Simulation summary

With DFT-r2SCAN, we obtain for an In atom (bonded to 5 O; 3.97 Å from the defect) at an O vacancy with one H 2.2 Å away (charge -1; as H on metal; the missing O was bonded to 2 In and 1 Zn; the metals nearest to the vacant site are In at 1.6 Å, Zn at 1.7 Å, In at 2.4 Å, Ga at 3.3 Å and In at 3.5 Å) in amorphous multicomponent oxide with In, Ga and Zn cations in a mole ratio of 3:1:1 (remark: not checked against measurements; a learned potential made the glass; it may ionize in a larger cell; metals trap two of the electrons, and in HSE06 such forms are almost never as stable as charge +1; without the cell's charged background, about 0.2 eV higher per unit of positive charge; with the core hole its sign may differ) an initial-state contribution to the In 1s binding energy shift from the average over In atoms in the defect-free film of 0.11 eV and an initial-state In 1s core-level shift (CLS) from the same atom's binding energy in the pristine structure of -0.01 eV.

With rev-vdW-DF2, we obtain for Co(CO)4 on the Si-terminated (111) surface of CoSi2 precovered with 8.1 Cl/nm² (slab area 1.12 × 10⁻¹⁴ cm² per cell) (remark: this method missed its lab check on clean surfaces; the surface itself rearranges) an adsorption energy (negative values indicate binding) of -0.34 eV.

With RPBE on rescaled r²SCAN geometries, we obtain for Cl at a vacancy trap on the Zr sublattice of ZrB2 [P6/mmm, No. 191] (remark: not checked against measurements) a log10 of the vacancy-to-host-atom ratio at which half of the chlorine is trapped at 100 °C of -97.0, a log10 of the vacancy-to-host-atom ratio at which half of the chlorine is trapped at 400 °C of -54.4 and a log10 of the vacancy-to-host-atom ratio at which half of the chlorine is trapped at 800 °C of -34.7.

Calculations on V_Ge in argutite (GeO2) (spin magnetic moments of 2 and 1 μB in charge states -2 and -3, respectively) with DFT-r2SCAN (remark: such values missed their lab check) yield a free-to-bound emission linewidth at 0 K (electron capture in charge state -2) of 0.45 eV.

Calculations on an In atom (bonded to 6 O at 2.07 to 2.42 Å) in amorphous InGaO_x (In/Ga = 1/5) (quenched, defect-free, sample ID 6) with HSE06 on r²SCAN geometries (remark: such values missed their lab check, which had only other elements; a learned potential made the glass) yield a C_Q(¹¹⁵In) of 284 MHz.

With RPBE//rev-vdW-DF2, we obtain for the reaction Rh(CH2CHCHCH2)(Cp)* → Rh(cyclo[CCHCHCHCH])(CH2CHCHCH2)* + H* on Rh(111) precovered with 7.6 CO per nm² (slab area 1.57 × 10⁻¹⁴ cm² per cell) (remark: the barrier may be too low, as DFT didn't follow the whole path) a transition-state energy referenced to the vapour-phase reactant of 1.92 eV and a transition-state destabilization relative to the clean surface, both energies referenced to the gas (positive = less stable) of 1.80 eV.

Calculations on a Zn atom (bonded to 4 O; 3.72 Å from the defect) at interstitial H (charge -1; as H on metal; nearest metals Zn at 1.7 Å, Zn at 1.7 Å, Zn at 2.1 Å, Zn at 2.6 Å and In at 3.1 Å) in amorphous InZnO_x (In/Zn = 1/5) with DFT-r2SCAN (remark: not checked against measurements; a learned potential made the glass; usually not the lowest form at this charge; without the cell's charged background, about 0.2 eV higher per unit of positive charge; with the core hole its sign may differ) yield an initial-state contribution to the Zn 1s binding energy shift from the average over Zn atoms in the defect-free film of 0.02 eV and an initial-state Zn 1s core-level shift (CLS) from the same atom's binding energy in the pristine structure of 0.00 eV.

With r²SCAN+rVV10, we obtain for the ligand transfer O* + COF2 → O-COF* + F*, which hands F to a top In atom (originally bonded to 5 O) on bare bixbyite In2O3(111) (1.78 nm² cell) (remark: the saddle covers only a later part of the step) a ZPE correction to E_a (from the adsorbed state) of -0.01 eV and a ZPE(TS) − ZPE(separated reactants) of 0.04 eV.

With ωB97M-V/SMD//B3LYP-D4, we obtain for the aqueous reaction in which H2O2 combined with NH3 oxidizes the silicon–silicon bond of Si(SiH3)2F-SiH3 (a molecular model of silicon) (extra explicit H2O: 3, etchant: 1 M and preassociated, oxidation: multistep) (remark: this method missed its lab check) a contribution of the gas-phase electronic energy to Δ‡G at T = 25 °C of -8.2 kJ/mol, an implicit-solvent correction to the activation free energy at 25 °C of -23.6 kJ/mol, a ZPE contribution to ΔG‡ at 25 °C of 7.5 kJ/mol, a thermal correction to ΔH‡ at 25 °C (ZPE not included) of -0.5 kJ/mol and an entropy term (-TΔS) of the free energy barrier at 25 °C of 58.2 kJ/mol.

Calculations on an O atom (bonded to 1 Ga and 3 Zn; 3.51 Å from the defect) at interstitial H (charge -1; as H on metal; nearest metals Zn at 1.8 Å, Ga at 1.8 Å, Zn at 2.2 Å, Zn at 2.5 Å and Zn at 2.7 Å) in amorphous multicomponent oxide with In, Ga and Zn cations in a mole ratio of 1:1:4 with DFT-r2SCAN (remark: not checked against measurements; a learned potential made the glass; usually not the lowest form at this charge; without the cell's charged background, about 0.2 eV higher per unit of positive charge; with the core hole its sign may differ) yield an initial-state contribution to the O 1s binding energy shift from the average over O atoms in the defect-free film of 0.00 eV and an initial-state O 1s core-level shift (CLS) from the same atom's binding energy in the pristine structure of 0.00 eV.

Calculations on an O atom (bonded to 2 In and 2 Zn; 2.91 Å from the defect) at an O vacancy with one H 4.4 Å away (charge -1; as H on metal; the missing O was bonded to 3 In; the metals nearest to the vacant site are In at 1.5 Å, In at 2.2 Å, Ga at 2.5 Å, In at 2.7 Å and In at 3.5 Å) in amorphous multicomponent oxide with In, Ga and Zn cations in a mole ratio of 3:1:2 with HSE06 on r²SCAN geometries (remark: such values missed their lab check; a learned potential made the glass; it may ionize in a larger cell; metals trap two of the electrons, and in HSE06 such forms are almost never as stable as charge +1; includes a lasting rearrangement of the glass) yield a NQCC C_Q for ¹⁷O of -2.24 MHz.

With DFT-HSE06, we obtain for interstitial C near the interface of Al2O3 on 4H-SiC(0001) (4.4 Å into the 4H-SiC from interface 1, the Si face, (0001), of 4H-SiC against Al2O3, bonded to 1 C + 2 Si at charge +2, bonded to 1 C + 3 Si at charge -2) (remark: one site in one model; this method missed its lab check) a thermodynamic charge-state transition energy (+2/+1) measured from the valence band top of 4H-SiC of 0.93 eV, a +2/+1 transition level below the CBM of 4H-SiC of 2.20 eV, a trap energy E_T − E_V for the +2/+1 transition, with respect to the a-Al2O3 valence band of 2.46 eV, a thermodynamic transition level (+2/+1), energy below the conduction band minimum of amorphous Al2O3 of 2.98 eV, a thermodynamic charge-state transition energy (+1/0) measured from the valence band top of 4H-SiC of 1.61 eV and a +1/0 transition level below the CBM of 4H-SiC of 1.52 eV.

Calculations on an In atom (bonded to 6 O; 2.63 Å from the defect) at interstitial H (charge -1; as a hydroxyl; nearest metals Zn at 2.5 Å, In at 2.6 Å, In at 2.8 Å, In at 2.9 Å and In at 3.3 Å) in amorphous multicomponent oxide with In, Ga and Zn cations in a mole ratio of 10:1:1 with DFT-r2SCAN (remark: not checked against measurements; a learned potential made the glass; it may ionize in a larger cell; metals trap two of the electrons, and in HSE06 such forms are almost never as stable as charge +1; without the cell's charged background, about 0.2 eV higher per unit of positive charge; with the core hole its sign may differ) yield an initial-state contribution to the In 1s binding energy shift from the average over In atoms in the defect-free film of -0.09 eV and an initial-state In 1s core-level shift (CLS) from the same atom's binding energy in the pristine structure of 0.15 eV.

With DD-RSH-CAM, we obtain for Ta_i in C-type La2O3 a minimum Ta–O interatomic distance in charge state -1 of 2.37 Å.

With ωB97M-V/C-PCM//B3LYP-D4, we obtain for the aqueous cleavage of the Si-Ge bond of Si(OH)F2-GeH3 (a cluster model of SiGe) by water (3 further explicit waters, in pure water, associative path) (remark: this method missed its lab check; in ωB97M-V/SMD it lies below a neighboring minimum, so is no barrier from that side) a Gibbs free energy of TS3 (2 H transfers) relative to the separated reactants at 25 °C of 58.9 kJ/mol.

With r²SCAN+rVV10, we obtain for the reaction O-H* + O-Mg(C5H5)* → (O)2Mg* + CpH (later ligand exchange; following O-H* + MgCp2 → O-Mg(C5H5)* + CpH; the grafted Mg is bonded to one O and one OH of the surface) on α-cristobalite SiO2(101) with 4.9 single silanols per nm² (1.63 nm² cell) (remark: this method missed its lab check on barriers; a lower path may exist; may be largely strain) an E_a of 0.29 eV, a reverse activation energy relative to the adsorbed products of 0.40 eV and an overall kinetic barrier (largest E_later − E_earlier over all pairs of states, counting desorption) of 0.94 eV.

With ωB97M-V/SMD//B3LYP-D4, we obtain for the first intermediate in the aqueous cleavage of the Si-N bond of Si(OH)2F-NHSiH3 (a cluster model of silicon nitride) by F⁻ with NH4⁺ (3 further explicit waters, etchant at 1 mol/L, its parts already together, associative path; at this point: adduct) a Wiberg index of the scissile Si–N bond to the leaving group of 0.70, an intrinsic atomic orbital partial charge on the central silicon atom of 1.90 e and an IAO charge q(N) of the leaving atom of -1.18 e.

Calculations on the oxidative attack of H2O2 on the Si–Ge bond of the SiH2(GeH3)–GeH3 cluster model of SiGe in water (concerted (one-step) oxidation with 1 M etchant and no further explicit water molecules) with r²SCAN-D4/SMD//B3LYP-D4 (remark: this method missed its lab check; the change with temperature is unreliable; another saddle is lower in this method; ωB97M-V's barriers for Ge and SiGe are far above those from measured etch rates) yield a per-bond log10 TST rate (rate in s⁻¹) for 1 M etchant at T = 80 °C of -11.6.

With r²SCAN with a full core hole, we obtain for an O atom (neighbours In at 2.04 Å (which has 6 O), In at 2.07 Å (5 O), In at 2.12 Å (6 O); 2.58 Å from the defect) at an O vacancy (charge 0; the missing O was bonded to 3 In and 1 Ga; nearest metals Ga at 1.6 Å, In at 2.0 Å, In at 2.6 Å, In at 2.6 Å and In at 3.6 Å) in amorphous multicomponent oxide with In, Ga and Zn cations in a mole ratio of 3:2:1 (remark: such values missed their lab check; a learned potential made the glass) an O K-edge XAS onset shift vs. the same atom in the defect-free structure of -0.19 eV and an O K-edge absorption centroid shift relative to the same atom without the defect of -0.11 eV.

Calculations on the surface dissociation step PF2* + * → PF* + F* on Al/Ru-terminated RuAl(110) with harmonic transition-state theory on optB88-vdW//rev-vdW-DF2 (remark: the same calculation in rev-vdW-DF2 missed its lab check on barriers) yield a decadic logarithm of the forward rate coefficient in s⁻¹ at 200 °C of 10.2, a decadic logarithm of the forward rate coefficient in s⁻¹ at 300 °C of 10.6, a decadic logarithm of the forward rate coefficient in s⁻¹ at 400 °C of 10.9 and a log₁₀(k_−1/s⁻¹), reverse step, per site with θ = 1 for each reacting adsorbate, T = 300 °C of 7.8.

Calculations on polar orthorhombic (Pca21) ZrO2 with La on 12.5% of the cation sites and W on 6.25% of the cation sites (stress-free, one quasi-random Zr26La4W2O64 cell, lowest unconstrained path found for polarization reversal in 32 formula units) with DFT (LDA) (remark: not checked against measurements; the path passes a structure below both polar states; its saddle is one of uniform reversal) yield a switching barrier E_b of 5.4 meV per formula unit.

Calculations on interstitial Ag at the core of the 30° Shockley partial dislocation with S core atoms in ZnS [F-43m, No. 216] (Burgers vector 1/6⟨112⟩, line along ⟨110⟩, glide plane (111), core structure: glide set, unreconstructed, one defect per 15.2 Å of line) with HSE06 on r²SCAN geometries (remark: the same calculation in r2SCAN missed its lab check in Si; includes the potential of a charged line, which depends on the cell) yield a dislocation binding energy of the defect with charge +1, positive if attractive of 2.22 eV.

With ωB97M-V//ωB97X-D3(BJ), we obtain for gaseous Pt(OH)(acac) (name: (acetylacetonato)(hydroxo)platinum) a Pt 5d component of the MO hosting the attached electron after geometry relaxation of the anion of 47 %, a Pt 6s component of the MO hosting the attached electron after geometry relaxation of the anion of 27 %, an O 2p component of the MO hosting the attached electron after geometry relaxation of the anion of 19 % and an RMS radius of the excess-electron orbital in the relaxed anion of 1.7 Å.

Calculations on a Ru atom (bonded to 10 C, and to Hf of the surface) of intact adsorbed RuCp2 on non-crystalline HfO2 carrying 6.7 fluorine atoms per nm² of surface (adsorbate coverage of 0.84 per nm²) with r²SCAN+rVV10 (remark: one small patch, and a learned potential made the glass; the surface is metastable, as it has a lower form) yield a Ru-C bond length (min) of 2.17 Å, a d_max(Ru–C) of 2.21 Å, an adsorbate–surface Ru–Hf bond length of 3.57 Å and a height above the topmost non-hydrogen atom of the adsorbate-free surface of 0.0 Å.